First-principles data

When a Hf interstitial defect (Hf_i) in 3C-gallium(III) phosphide (in the most stable geometry along its diffusion pathway) is calculated with PBEsol (remark: not checked against measurements), the isotropic elastic dipole in charge state +4 with the Fermi level at the VBM (positive for lattice expansion) is 18.3 eV.

We ran HSE06 on a vacancy of Zn in zinc-blende ZnSe (space group F-43m) (in its lowest form at each charge) (remark: not checked against measurements) and found that its isotropic elastic dipole in charge state -2 with the Fermi level at the VBM (positive for lattice expansion) is -4.4 eV.

When Mn substituting for In (Mn_In) in zinc-blende indium(III) phosphide (space group F-43m) (most favourable atomic arrangement for each defect charge) is calculated with r2SCAN, the isotropic elastic dipole in charge state -1 with the Fermi level at the VBM (positive for lattice expansion) is -3.5 eV.

We ran DD-r2SCAN on Cu on B's site in cubic BAs (space group F-43m) (in its lowest form at each charge) (remark: not checked against measurements) and found that its isotropic elastic dipole in charge state -2 with the Fermi level at the VBM (positive for lattice expansion) is 10.2 eV.